amorphous InGaZnO4 of low density (4.75 g/cm³), O atom (neighbours Ga at 1.80 Å (which has 4 O), Zn at 1.90 Å (4 O), Zn at 2.01 Å (4 O); 1.72 Å from the defect) at an O vacancy (charge +2; the missing O was bonded to 1 In, 1 Ga and 1 Zn; nearest metals Zn at 1.7 Å, In at 2.3 Å, Ga at 2.3 Å, Ga at 3.3 Å and Zn at 3.5 Å), 1 eV broadening, energy scale calibrated to ZnO's measured peak / r²SCAN with a full core hole (remark: such values missed their lab check; a learned potential made the glass) / onset of the O K-edge absorption (where the cross-section reaches 0.25 Mb): 531.87 eV / centroid of the O K-edge absorption (over 528 to 548 eV): 538.57 eV / peak energy of the O K-edge absorption (the only peak): 534.8 eV